DFT results

We ran r2SCAN on KSbP2S6 (P21) and found that its net magnetic moment μ is 0.0 μB/atom. We ran r²SCAN+rVV10 on aravaipaite (Pb3AlF9·H2O) (P-1, No. 2) and found that its net magnetic moment μ is 0.0 μB/atom. We ran PBE on Ta2VCAs (Cmcm) and found that its net magnetic moment μ is 0.0 μB/atom. When potassium tetrafluorocuprate(II) (K2CuF4) (Cmce, No. 64) is calculated with PBE, the net magnetic moment μ is 0.1 μB/atom. When MnVF4 (Cmmm) is calculated with r2SCAN, the net magnetic moment μ is 0.3 μB/atom. We ran PBE on Ti9S10 (P-6m2, No. 187) and found that its net magnetic moment μ is 0.0 μB/atom. We ran HSEsol on BaZnOTe (P21/m, No. 11) and found that its net magnetic moment μ is 0.0 μB/atom. We ran r²SCAN+rVV10 on Mn3(NH3)Se3 (P21/m, No. 11) and found that its net magnetic moment μ is 0.0 μB/atom. When KLiZn2P2 (P-3m1, No. 164) is calculated with r2SCAN, the net magnetic moment μ is 0.0 μB/atom. We ran r²SCAN+rVV10 on Th7Sb4Te8 (Pm, No. 6) and found that its net magnetic moment μ is 0.0 μB/atom. We ran r²SCAN+rVV10 on delafossite silver indium oxide and found that its net magnetic moment μ is 0.0 μB/atom. We ran r²SCAN+rVV10 on PbHgO (P4/nmm, No. 129) and found that its net magnetic moment μ is 0.0 μB/atom.